crystal, space group, theory, remark, result
titanium vanadium fluoride TiVF6, "Fm-3m, No. 225", r²SCAN+U, the magnetic order is undecided, maximum magnetic moment on an individual atom 2.10 μB; magnetisation μ0M 0.29 T; ferromagnetic stabilization energy relative to the lowest competing magnetic order 0.5 meV per magnetic atom
potassium silver copper oxide KAgCuO4, "C2/m, No. 12", r2SCAN, -, maximum magnetic moment on an individual atom 0.18 μB; magnetisation μ0M 0.10 T; abs((N_↑ − N_↓)/(N_↑ + N_↓)) at EF 100 %; ferromagnetic stabilization energy relative to the lowest competing magnetic order 34 meV per magnetic atom
VCrPtGa intermetallic, "F-43m, No. 216", r2SCAN, -, maximum magnetic moment on an individual atom 2.20 μB; magnetisation μ0M 0.03 T; abs((N_↑ − N_↓)/(N_↑ + N_↓)) at EF 42 %
strontium cobalt thorium oxide SrCo2ThO6, "P1, No. 1", r2SCAN, -, maximum magnetic moment on an individual atom 2.77 μB; magnetisation μ0M 0.41 T; ferromagnetic stabilization energy relative to the lowest competing magnetic order 4 meV per magnetic atom
vanadium manganese phosphide VMn4P4, "I4/m, No. 87", PBEsol, -, maximum magnetic moment on an individual atom 0.70 μB; magnetisation μ0M 0.00 T; abs((N_↑ − N_↓)/(N_↑ + N_↓)) at EF 0.0 %; ferromagnetic stabilization energy relative to the lowest competing magnetic order -10 meV per magnetic atom
CuO7Rb4Si2, "P-1, No. 2", r2SCAN, -, maximum magnetic moment on an individual atom 0.62 μB; magnetisation μ0M 0.00 T; ferromagnetic stabilization energy relative to the lowest competing magnetic order -1 meV per magnetic atom
barium manganese bismuth hydride BaMnBiH, "R-3m, No. 166", r²SCAN+rVV10, -, maximum magnetic moment on an individual atom 4.32 μB; magnetisation μ0M 0.00 T; ferromagnetic stabilization energy relative to the lowest competing magnetic order -188 meV per magnetic atom
ytterbium tin nitride Yb3SnN, "Pm-3m, No. 221", r2SCAN, -, maximum magnetic moment on an individual atom 0.33 μB; magnetisation μ0M 0.00 T; abs((N_↑ − N_↓)/(N_↑ + N_↓)) at EF 0.0 %; ferromagnetic stabilization energy relative to the lowest competing magnetic order -19 meV per magnetic atom
Fe3H9O14P2, "Cm, No. 8", r²SCAN+U+rVV10, -, maximum magnetic moment on an individual atom 4.04 μB; magnetisation μ0M 0.00 T; ferromagnetic stabilization energy relative to the lowest competing magnetic order -89.6 meV per magnetic atom
thallium cobalt oxide TlCoO2, "I-42d, No. 122", r²SCAN+rVV10, -, maximum magnetic moment on an individual atom 2.52 μB; magnetisation μ0M 0.00 T; abs((N_↑ − N_↓)/(N_↑ + N_↓)) at EF 0.0 %; ferromagnetic stabilization energy relative to the lowest competing magnetic order -294 meV per magnetic atom
rubidium chromium hafnium oxide Rb2CrHfO4, "P2/m, No. 10", r2SCAN, -, maximum magnetic moment on an individual atom 3.06 μB; magnetisation μ0M 0.00 T; ferromagnetic stabilization energy relative to the lowest competing magnetic order -9 meV per magnetic atom
Fe2VO5, C2/c, HSE06, -, maximum magnetic moment on an individual atom 4.00 μB; magnetisation μ0M 0.00 T; ferromagnetic stabilization energy relative to the lowest competing magnetic order -67 meV per magnetic atom